{"compound": "monoclinic ZrO2", "space_group": "P21/c", "system": "N on O's site next to N on O's site, charge +1, spin 1/2, on the O site with 3 Zr at a mean 2.09 Å and the O site with 3 Zr at a mean 2.09 Å, about C1 symmetry, nucleus: Zr with 5 O at 2.10 to 2.19 Å and 2 N at 2.11 to 2.21 Å, 2.11 Å from the atom with the most spin", "method": "r2SCAN on HSE06 geometries", "remark": "the isotropic part lacks core polarization; in a test radical the isotropic part was over 25% off the all-electron value", "axial ⁹¹Zr hyperfine coupling b (A∥ = a + 2b) [MHz]": -1.58}